First-principles data

DFT-r2SCAN predicts that the Ca$_{\mathrm{Ga}}$–F$_{\mathrm{i}}$ center in gallium mononitride (q = -2, point group Cs) (remark: further local modes may be missing) has an average F–Ga bond length over 2 bonds to the defect F of 1.998 angstrom and a net μ$_{spin}$ of 0 Bohr magnetons.
DD-r²SCAN gives Co on Si's site in Si2N2O (space group Cmc21) (net spin 5 μB at charge 0 and 4 μB at charge -1) (remark: such values missed their lab check) a photoluminescence linewidth at 0 K for recombination of a conduction-band electron with the defect in charge state 0 of 0.58 eV and an emission linewidth at 0 K for hole capture by the -1 charge state of 0.57 eV.